Computed values

Compound & Case & Theory & Remark & Result \\
\hline
water attack on cluster-modeled SiO$_{2}$ (SiF$_{3}$-OSi(OH)F$_{2}$) with Si-O bond rupture in aqueous solution & 3 further explicit waters, in pure water, an alternative to the lowest path found, associative path & LC-ωPBE-D3(BJ)/SMD//B3LYP-D4 & this method missed its lab check; rough, as a constrained structure stands in for a saddle & ΔG‡(25 °C, largest rise from reactants or any earlier minimum) 31.8 kJ mol⁻¹ \\
water attack on cluster-modeled SnO$_{2}$ (Sn(OH)$_{3}$-OSn(OH)$_{3}$) with Sn-O bond rupture in aqueous solution & 4 further explicit waters, in pure water, hydrolysis & LC-ωPBE-D3(BJ)/SMD//B3LYP-D4 & this method missed its lab check; the metal has fewer neighbors than in many solids, so may react far more easily than its film; the metal may hold too few waters; ωB97M-V's barriers on metals are below measured ones; forms with a further bridge, which can be much lower, were left out & ΔG‡(25 °C, largest rise from reactants or any earlier minimum) 45.4 kJ mol⁻¹; base-10 logarithm of the per-bond Eyring rate (s⁻¹) in neat water at 25 °C 4.8 \\
the aqueous cleavage of the Si-F bond of Si(OH)F2-F by acid hydrolysis with H3O⁺ & 3 further explicit waters, etchant at 1 mol/L, associative path & ωB97M-V/C-PCM//B3LYP-D4 & this method missed its lab check; probably too high, as the hydronium must stay beside the bond & ΔG‡(25 °C, largest rise from reactants or any earlier minimum) 95.2 kJ mol⁻¹; base-10 logarithm of the per-bond Eyring rate in s⁻¹ at 25 °C and an etchant concentration of 1 mol L⁻¹ -3.9 \\
the aqueous cleavage of the Si-O bond of Si(CH3)2-O in the ring Si(CH3)2O(SiH2O)2 (a cluster model of a low-k organosilicate) by acid hydrolysis with H3O⁺ & 3 further explicit waters, etchant at 1 mol/L, direct path with no adduct & ωB97M-V/C-PCM//B3LYP-D4 & this method missed its lab check; probably too high, as the hydronium must stay beside the bond & ΔG‡(25 °C, largest rise from reactants or any earlier minimum) 101.0 kJ mol⁻¹; base-10 logarithm of the per-bond Eyring rate in s⁻¹ at 25 °C and an etchant concentration of 1 mol L⁻¹ -4.9 \\
oxidation of the Si-Si linkage in SiH(SiH$_{3}$)(OH)-SiH$_{3}$ (a molecular model of silicon) in aqueous media with H$_{2}$O$_{2}$ as the oxidant & 3 further explicit waters, etchant at 1 mol/L, an alternative to the lowest path found, multistep oxidation & PBE0-D3(BJ)/SMD//B3LYP-D4 & this method missed its lab check & ΔG‡(25 °C, largest rise from reactants or any earlier minimum) 96.1 kJ mol⁻¹ \\
aqueous-phase scission of the Si-C linkage by HF$_{2}$⁻ in the SiF$_{3}$-CH$_{3}$ cluster representing an organosilicate low-κ dielectric & 4 further explicit waters, etchant at 1 mol/L, associative path & LC-ωPBE-D3(BJ)/SMD//B3LYP-D4 & this method missed its lab check & ΔG‡(25 °C, largest rise from reactants or any earlier minimum) 116.1 kJ mol⁻¹; base-10 logarithm of the per-bond Eyring rate in s⁻¹ at 25 °C and an etchant concentration of 1 mol L⁻¹ -7.6 \\
Si(NH$_{2}$)$_{3}$–NHSi(CH$_{3}$)$_{3}$ + H2O (aqueous Si–N cleavage assisted by H$_{3}$PO$_{4}$, SiCN cluster model) & 3 further explicit waters, etchant at 1 mol/L, associative path & r²SCAN-D4/SMD//B3LYP-D4 & this method missed its lab check; the vibrations don't confirm a saddle; probably overstates the barrier, as another protonated group would leave first; ωB97M-V's Si-N barriers are far below those from measured etch rates & largest free energy barrier at 25 °C measured from the reactants or any preceding on- or off-pathway minimum 85.8 kJ mol⁻¹; base-10 logarithm of the per-bond Eyring rate in s⁻¹ at 25 °C and an etchant concentration of 1 mol L⁻¹ -2.2 \\
aqueous Ge-Si scission with HF$_{2}$⁻ as the etching species (Ge(SiH$_{3}$)(OH)$_{2}$-SiH$_{3}$ cluster for SiGe) & 4 further explicit waters, etchant at 1 mol/L, direct path with no adduct & ωB97M-V/SMD//B3LYP-D4 & this method missed its lab check; ωB97M-V's barriers for Ge and SiGe are far above those from measured etch rates & ΔG‡(25 °C, largest rise from reactants or any earlier minimum) 133.4 kJ mol⁻¹; base-10 logarithm of the per-bond Eyring rate in s⁻¹ at 25 °C and an etchant concentration of 1 mol L⁻¹ -10.6; log10 of the dilute-limit bimolecular TST rate constant per bond in M⁻¹ s⁻¹ at 25 °C -10.6 \\
reaction of aqueous OH⁻ with Si(SiH$_{3}$)$_{3}$-F (a cluster model of Si after halogen etching) that breaks the Si-F bond & 4 further explicit waters, etchant at 1 mol/L, associative path & r²SCAN-D4/SMD//B3LYP-D4 & this method missed its lab check & ΔG‡(25 °C, largest rise from reactants or any earlier minimum) 19.7 kJ mol⁻¹; base-10 logarithm of the per-bond Eyring rate in s⁻¹ at 25 °C and an etchant concentration of 1 mol L⁻¹ 9.3 \\
Si-O hydrolysis aided by H2NCH2CH2NH2 (aqueous, SiO$_{2}$ modeled as the cluster Si(OH)$_{3}$-OSiH$_{3}$) & 3 further explicit waters, etchant at 1 mol/L, associative path & LC-ωPBE-D3(BJ)/SMD//B3LYP-D4 & this method missed its lab check & ΔG‡(25 °C, largest rise from reactants or any earlier minimum) 52.2 kJ mol⁻¹; base-10 logarithm of the per-bond Eyring rate in s⁻¹ at 25 °C and an etchant concentration of 1 mol L⁻¹ 3.6 \\
aqueous reaction of H$_{3}$PO$_{4}$ with Si(OH)$_{3}$–NHSiF$_{3}$ (a molecular model of silicon nitride) to cleave the Si–N linkage & 3 further explicit waters, etchant at 1 mol/L, an alternative to the lowest path found, associative path & ωB97M-V/C-PCM//B3LYP-D4 & this method missed its lab check; ωB97M-V's Si-N barriers are far below those from measured etch rates & ΔG‡(25 °C, largest rise from reactants or any earlier minimum) 73.7 kJ mol⁻¹ \\
Si–O bond-breaking reaction of the SiO$_{2}$ model cluster Si(OSiH$_{3}$)F$_{2}$-OSiH$_{3}$ with HF and H$_{3}$PO$_{4}$ in water & 3 further explicit waters, etchant at 1 mol/L, its parts already together, associative path & r²SCAN-D4/SMD//B3LYP-D4 & this method missed its lab check & ΔG‡(25 °C, largest rise from reactants or any earlier minimum) 47.2 kJ mol⁻¹; log10 of the per-bond transition state theory rate in s⁻¹ at 25 °C with 1 M preformed etchant complex 4.5 \\
the aqueous cleavage of the Ga-O bond of [Ga(H2O)5-OH2]³⁺ by water & 3 further explicit waters, in pure water, water exchange & LC-ωPBE-D3(BJ)/SMD//B3LYP-D4 & this method missed its lab check; continuum solvation is poor at so high a charge; ωB97M-V's barriers on metals are below measured ones & ΔG‡(25 °C, largest rise from reactants or any earlier minimum) 47.6 kJ mol⁻¹; base-10 logarithm of the per-bond Eyring rate (s⁻¹) in neat water at 25 °C 4.5 \\
reaction GeH$_{2}$F-GeH$_{3}$ + H2O (Ge-Ge cleavage, aqueous, Ge cluster model) & 3 further explicit waters, in pure water, associative path & ωB97M-V/C-PCM//B3LYP-D4 & this method missed its lab check; ωB97M-V's barriers for Ge and SiGe are far above those from measured etch rates & ΔG‡(25 °C, largest rise from reactants or any earlier minimum) 163.5 kJ mol⁻¹; base-10 logarithm of the per-bond Eyring rate (s⁻¹) in neat water at 25 °C -15.9 \\
the aqueous cleavage of the Si-Si bond of Si(OH)3-SiH3 (a cluster model of silicon) by OH⁻ & no further explicit waters, etchant at 1 mol/L, associative path & ωB97M-V/C-PCM//B3LYP-D4 & this method missed its lab check; with so few waters the separated reactants lie too high, so the etchant seems too reactive & ΔG‡(25 °C, largest rise from reactants or any earlier minimum) 49.8 kJ mol⁻¹; base-10 logarithm of the per-bond Eyring rate in s⁻¹ at 25 °C and an etchant concentration of 1 mol L⁻¹ 4.1 \\
aqueous cleavage of the Si-O bond of Si(OH)F2-OSiH3 (a cluster model of SiO2) by water (helped by NH4⁺) & 3 further explicit waters, etchant at 1 mol/L, associative path & r²SCAN-D4/SMD//B3LYP-D4 & this method missed its lab check & ΔG‡(25 °C, largest rise from reactants or any earlier minimum) 44.4 kJ mol⁻¹; base-10 logarithm of the per-bond Eyring rate in s⁻¹ at 25 °C and an etchant concentration of 1 mol L⁻¹ 5.0 \\
wet-etch step in which H$_{3}$PO$_{4}$ in water breaks the W-O bond of the WO$_{3}$ cluster model WO$_{2}$(OH)-OWO$_{2}$OH & 3 further explicit waters, etchant at 1 mol/L, a path on which the metal first binds the new group & ωB97M-V/C-PCM//B3LYP-D4 & this method missed its lab check; rough, as its top isn't a saddle; the metal has fewer neighbors than in many solids, so may react far more easily than its film; the metal may hold too few waters; ωB97M-V's barriers on metals are below measured ones; forms with a further bridge, which can be much lower, were left out & ΔG‡(25 °C, largest rise from reactants or any earlier minimum) 70.7 kJ mol⁻¹; base-10 logarithm of the per-bond Eyring rate in s⁻¹ at 25 °C and an etchant concentration of 1 mol L⁻¹ 0.4 \\
the aqueous oxidation of the Ge-Ge bond of GeH(GeH3)2-GeH3 (a cluster model of germanium) by peracetic acid & 3 further explicit waters, etchant at 1 mol/L, one-step oxidation & r²SCAN-D4/SMD//B3LYP-D4 & this method missed its lab check; B3LYP-D4 and ωB97M-V disagree, so the saddle may be misplaced; ωB97M-V's barriers for Ge and SiGe are far above those from measured etch rates & ΔG‡(25 °C, largest rise from reactants or any earlier minimum) 90.3 kJ mol⁻¹; base-10 logarithm of the per-bond Eyring rate in s⁻¹ at 25 °C and an etchant concentration of 1 mol L⁻¹ -3.0 \\
Si-O hydrolysis aided by H2NCH2CH2NH2 (aqueous, SiO$_{2}$ modeled as the cluster SiF$_{3}$-OSiH$_{3}$) & 3 further explicit waters, etchant at 1 mol/L, a second alternative to the lowest path found, associative path & LC-ωPBE-D3(BJ)/SMD//B3LYP-D4 & this method missed its lab check; rough, as a constrained structure stands in for a saddle & ΔG‡(25 °C, largest rise from reactants or any earlier minimum) 55.1 kJ mol⁻¹ \\
aqueous cleavage of the Si-O bond of Si(OH)2-O in the ring Si(OH)2O(SiH2O)2 (a cluster model of strained SiO2) by water & 3 further explicit waters, in pure water, associative path & LC-ωPBE-D3(BJ)/SMD//B3LYP-D4 & this method missed its lab check & ΔG‡(25 °C, largest rise from reactants or any earlier minimum) 81.3 kJ mol⁻¹; base-10 logarithm of the per-bond Eyring rate (s⁻¹) in neat water at 25 °C -1.4 \\
wet-etch step in which HF in water breaks the Ta-O bond of the Ta$_{2}$O$_{5}$ cluster model TaO(OH)$_{2}$-OTaO(OH)$_{2}$ & 3 further explicit waters, etchant at 1 mol/L, an alternative to the lowest path found, a path on which the metal first binds the new group & ωB97M-V/C-PCM//B3LYP-D4 & this method missed its lab check; the metal has fewer neighbors than in many solids, so may react far more easily than its film; the metal may hold too few waters; ωB97M-V's barriers on metals are below measured ones; forms with a further bridge, which can be much lower, were left out & ΔG‡(25 °C, largest rise from reactants or any earlier minimum) 135.2 kJ mol⁻¹ \\
aqueous Si-O scission with OH⁻ as the etching species (SiF$_{3}$-OSi(OSiH$_{3}$)$_{3}$ cluster for SiO$_{2}$) & 3 further explicit waters, etchant at 1 mol/L, associative path & PBE0-D3(BJ)/SMD//B3LYP-D4 & this method missed its lab check & ΔG‡(25 °C, largest rise from reactants or any earlier minimum) 68.7 kJ mol⁻¹; base-10 logarithm of the per-bond Eyring rate in s⁻¹ at 25 °C and an etchant concentration of 1 mol L⁻¹ 0.8 \\
the aqueous cleavage of the Si-O bond of SiH-O at a corner of the cage Si4O6, whose other corners bear H (a cluster model of hydrogen silsesquioxane) by water & 3 further explicit waters, in pure water, an alternative to the lowest path found, associative path & LC-ωPBE-D3(BJ)/SMD//B3LYP-D4 & this method missed its lab check; rough, as a constrained structure stands in for a saddle & ΔG‡(25 °C, largest rise from reactants or any earlier minimum) 59.7 kJ mol⁻¹ \\
Si-H scission by OH⁻ (aq., SiH$_{2}$(GeH$_{3}$)-H cluster for SiGe) & 3 further explicit waters, etchant at 1 mol/L, an alternative to the lowest path found, associative path & ωB97M-V/SMD//B3LYP-D4 & this method missed its lab check & ΔG‡(25 °C, largest rise from reactants or any earlier minimum) 81.8 kJ mol⁻¹ \\
the aqueous cleavage of the Ge-Ge bond of GeF3-GeH3 (a cluster model of germanium) by OH⁻ & 3 further explicit waters, etchant at 1 mol/L, associative path & r²SCAN-D4/SMD//B3LYP-D4 & this method missed its lab check; ωB97M-V's barriers for Ge and SiGe are far above those from measured etch rates & ΔG‡(25 °C, largest rise from reactants or any earlier minimum) 125.2 kJ mol⁻¹; base-10 logarithm of the per-bond Eyring rate in s⁻¹ at 25 °C and an etchant concentration of 1 mol L⁻¹ -9.1 \\
aqueous Si-N scission with HF$_{2}$⁻ as the etching species (Si(OH)$_{3}$-NHSi(CH$_{3}$)$_{3}$ cluster for SiCN) & 3 further explicit waters, etchant at 1 mol/L, associative path & r²SCAN-D4/SMD//B3LYP-D4 & this method missed its lab check; ωB97M-V's Si-N barriers are far below those from measured etch rates & ΔG‡(25 °C, largest rise from reactants or any earlier minimum) 38.1 kJ mol⁻¹; base-10 logarithm of the per-bond Eyring rate in s⁻¹ at 25 °C and an etchant concentration of 1 mol L⁻¹ 6.1 \\
wet-etch step in which aqueous OH⁻ cleaves Si(OH)$_{2}$F-H at the Si-H bond & 3 further explicit waters, etchant at 1 mol/L, associative path & DLPNO-CCSD(T)/CBS//B3LYP-D4 plus ωB97M-V/SMD solvation & this method missed its lab check & ΔG‡(25 °C, largest rise from reactants or any earlier minimum) 52.6 kJ mol⁻¹; base-10 logarithm of the per-bond Eyring rate in s⁻¹ at 25 °C and an etchant concentration of 1 mol L⁻¹ 3.6 \\
aqueous cleavage of the Sn-O bond of Sn(CH3)(OH)2-OSn(OH)2CH3 (a cluster model of a tin-oxo resist) by water & 3 further explicit waters, in pure water, hydrolysis & PBE0-D3(BJ)/SMD//B3LYP-D4 & this method missed its lab check; the metal has fewer neighbors than in many solids, so may react far more easily than its film; the metal may hold too few waters; ωB97M-V's barriers on metals are below measured ones; forms with a further bridge, which can be much lower, were left out & ΔG‡(25 °C, largest rise from reactants or any earlier minimum) 19.4 kJ mol⁻¹; base-10 logarithm of the per-bond Eyring rate (s⁻¹) in neat water at 25 °C 9.4 \\
OH⁻-induced splitting of the Sn–N bond in the oxidized tin nitride surface model Sn(OH)$_{3}$-NHSn(OH)$_{3}$ under aqueous conditions & 3 further explicit waters, etchant at 1 mol/L, hydrolysis & ωB97M-V/C-PCM//B3LYP-D4 & this method missed its lab check; the metal has fewer neighbors than in many solids, so may react far more easily than its film; the metal may hold too few waters; ωB97M-V's barriers on metals are below measured ones; forms with a further bridge, which can be much lower, were left out & ΔG‡(25 °C, largest rise from reactants or any earlier minimum) 54.2 kJ mol⁻¹; base-10 logarithm of the per-bond Eyring rate in s⁻¹ at 25 °C and an etchant concentration of 1 mol L⁻¹ 3.3 \\
aqueous cleavage of the Si-O bond of Si(OH)2-O in the ring Si(OH)2O(Si(OH)2O) (a cluster model of strained SiO2) by water (helped by H3PO4) & 3 further explicit waters, etchant at 1 mol/L, associative path & PBE0-D3(BJ)/SMD//B3LYP-D4 & this method missed its lab check & ΔG‡(25 °C, largest rise from reactants or any earlier minimum) 23.9 kJ mol⁻¹; base-10 logarithm of the per-bond Eyring rate in s⁻¹ at 25 °C and an etchant concentration of 1 mol L⁻¹ 8.6 \\
the aqueous cleavage of the Ga-Sb bond of GaCl2(H2O)-SbH2 (a cluster model of GaSb) by H3PO4 & 3 further explicit waters, etchant at 1 mol/L, direct path with no adduct & ωB97M-V/SMD//B3LYP-D4 & this method missed its lab check; a lower path may exist; the metal has fewer neighbors than in many solids, so may react far more easily than its film; the metal may hold too few waters; ωB97M-V's barriers on metals are below measured ones & largest free energy barrier at 25 °C measured from the reactants or any preceding on- or off-pathway minimum 120.8 kJ mol⁻¹; base-10 logarithm of the per-bond Eyring rate in s⁻¹ at 25 °C and an etchant concentration of 1 mol L⁻¹ -8.4 \\
Ge-Ge bond cleavage by H$_{3}$PO$_{4}$ in the germanium cluster model GeH$_{2}$(GeH$_{3}$)-GeH$_{3}$ in water & 3 further explicit waters, etchant at 1 mol/L, an alternative to the lowest path found, direct path with no adduct & r²SCAN-D4/SMD//B3LYP-D4 & this method missed its lab check; ωB97M-V's barriers for Ge and SiGe are far above those from measured etch rates & ΔG‡(25 °C, largest rise from reactants or any earlier minimum) 164.4 kJ mol⁻¹ \\